First-principles data

low-density non-crystalline InGaZnO$_4$ (mass density 4.75 g/cm³), In atom (bonded to 5 O; 2.53 Å from the defect) at interstitial H (charge +1; as a hydroxyl; nearest metals In at 2.5 Å, In at 2.5 Å, Zn at 2.6 Å, In at 2.7 Å and In at 2.7 Å) by HSE06 on r2SCAN geometries (remark: such values missed their lab check, which had only other elements; a learned potential made the glass) -> ¹¹⁵In quadrupolar coupling constant C_Q -186 MHz
amorphous In-Ga-Zn oxide (In:Ga:Zn = 5:1:3), In atom (bonded to 4 O at 2.02 to 2.18 Å), defect-free, quenched sample 3 by HSE06 on r2SCAN geometries (remark: such values missed their lab check, which had only other elements; a learned potential made the glass) -> ¹¹⁵In quadrupolar coupling constant C_Q -303 MHz
a-In–Ga–Zn–O with cation ratio In:Ga:Zn = 5:1:6, In atom (bonded to 6 O; to 5 O without the defect; 2.75 Å from the defect) at interstitial H (charge -1; as a hydroxyl; nearest metals Zn at 2.4 Å, Zn at 2.5 Å, Zn at 2.5 Å, Ga at 2.7 Å and In at 2.8 Å) by r²SCAN (remark: such values missed their lab check, which had only other elements; a learned potential made the glass; it may ionize in a larger cell; metals trap two of the electrons, and in HSE06 such forms are almost never as stable as charge +1; includes a lasting rearrangement of the glass) -> ¹¹⁵In quadrupolar coupling constant C_Q -149 MHz, asymmetry η$_Q$ of the quadrupole coupling tensor 0.10
a-In–Ga–Zn–O with cation ratio In:Ga:Zn = 2:1:1, In atom (bonded to 6 O; 3.84 Å from the defect) at an O vacancy holding one H (charge -1; as H on metal; the missing O was bonded to 2 In and 2 Zn; nearest metals Zn at 1.5 Å, Zn at 2.1 Å, In at 2.5 Å, In at 2.5 Å and In at 2.9 Å) by LAK on r2SCAN geometries (remark: such values missed their lab check, which had only other elements; a learned potential made the glass; it may ionize in a larger cell; metals trap two of the electrons, and in HSE06 such forms are almost never as stable as charge +1; includes a lasting rearrangement of the glass) -> ¹¹⁵In quadrupolar coupling constant C_Q 262 MHz
a-In–Ga–Zn–O with cation ratio In:Ga:Zn = 1:3:2, In atom (bonded to 6 O; 3.54 Å from the defect) at an O vacancy holding one H (charge +1; as H on metal; the missing O was bonded to 1 In and 2 Ga; nearest metals Ga at 1.9 Å, Ga at 1.9 Å, In at 2.7 Å, Zn at 3.4 Å and In at 3.5 Å) by LAK on r2SCAN geometries (remark: such values missed their lab check, which had only other elements; a learned potential made the glass) -> ¹¹⁵In quadrupolar coupling constant C_Q 92 MHz
a-In–Ga–Zn–O with cation ratio In:Ga:Zn = 1:1:2, In atom (bonded to 6 O; 2.44 Å from the defect) at an O vacancy (charge +2; the missing O was bonded to 2 In and 2 Zn; nearest metals Zn at 2.0 Å, In at 2.4 Å, In at 2.4 Å, Zn at 3.0 Å and Ga at 3.4 Å) by HSE06 on r2SCAN geometries (remark: such values missed their lab check, which had only other elements; a learned potential made the glass; includes a lasting rearrangement of the glass) -> ¹¹⁵In quadrupolar coupling constant C_Q -275 MHz
a-In–Ga–Zn–O with cation ratio In:Ga:Zn = 2:2:1, In atom (bonded to 5 O at 2.05 to 2.30 Å), defect-free, quenched sample 7 by LAK on r2SCAN geometries (remark: such values missed their lab check, which had only other elements; a learned potential made the glass) -> ¹¹⁵In quadrupolar coupling constant C_Q -381 MHz
a-In–Ga–Zn–O with cation ratio In:Ga:Zn = 2:1:3, In atom (bonded to 6 O; 2.15 Å from the defect) at an O vacancy (charge +2; the missing O was bonded to 2 In, 1 Ga and 1 Zn; nearest metals In at 2.2 Å, Ga at 2.3 Å, In at 2.3 Å, Zn at 2.9 Å and Zn at 3.4 Å) by r²SCAN (remark: such values missed their lab check, which had only other elements; a learned potential made the glass; includes a lasting rearrangement of the glass) -> ¹¹⁵In quadrupolar coupling constant C_Q 325 MHz, asymmetry η$_Q$ of the quadrupole coupling tensor 0.88
am-In$_2$O$_3$, In atom (bonded to 6 O; 3.66 Å from the defect) at an O vacancy (charge 0; the missing O was bonded to 3 In; nearest metals In at 1.9 Å, In at 2.4 Å, In at 3.1 Å, In at 3.7 Å and In at 3.8 Å) by LAK on r2SCAN geometries (remark: such values missed their lab check, which had only other elements; a learned potential made the glass; the structure isn't a minimum in HSE06; it may ionize in a larger cell; includes a lasting rearrangement of the glass) -> ¹¹⁵In quadrupolar coupling constant C_Q -150 MHz
amorphous In-Ga-Zn oxide (In:Ga:Zn = 10:1:1), In atom (bonded to 5 O; to 6 O without the defect; 2.55 Å from the defect) at interstitial H (charge -1; as a hydroxyl; nearest metals In at 2.6 Å, In at 2.6 Å, In at 2.8 Å, In at 2.9 Å and In at 3.0 Å) by HSE06 on r2SCAN geometries (remark: such values missed their lab check, which had only other elements; a learned potential made the glass; it may ionize in a larger cell; metals trap two of the electrons, and in HSE06 such forms are almost never as stable as charge +1; includes a lasting rearrangement of the glass) -> ¹¹⁵In quadrupolar coupling constant C_Q -146 MHz
amorphous In-Zn oxide (In:Zn = 1:3), In atom (bonded to 4 O; to 5 O without the defect; 2.45 Å from the defect) at an O vacancy (charge +2; the missing O was bonded to 4 In; nearest metals In at 2.2 Å, In at 2.5 Å, In at 2.6 Å, In at 2.6 Å and Zn at 2.9 Å) by LAK on r2SCAN geometries (remark: such values missed their lab check, which had only other elements; a learned potential made the glass) -> ¹¹⁵In quadrupolar coupling constant C_Q 120 MHz
amorphous indium gallium oxide with an atomic In:Ga ratio of 2:1, In atom (bonded to 6 O at 2.08 to 2.25 Å), defect-free, quenched sample 2 by r2SCAN with semicore states (remark: such values missed their lab check, which had only other elements; a learned potential made the glass) -> ¹¹⁵In quadrupolar coupling constant C_Q -171 MHz